Compound; Symmetry; Case; Functional; Result
Mg14ZnSb; Amm2; Mössbauer signal from 121Sb nuclei; r2SCAN meta-GGA; "isomer shift (IS) at the Sb site relative to InSb -1.07 mm/s; signed quadrupole coupling constant (QCC) of Sb -1.39 mm/s; principal EFG component V_zz at the Sb site 3.16 ×10²¹ V/m²; electric field gradient asymmetry η at the antimony nucleus 0.49"
TlTiO(PO4); Pnna; -; r2SCAN meta-GGA; "calculated direct band gap 2.68 eV; calculated energy gap including spin-orbit interaction 2.67 eV"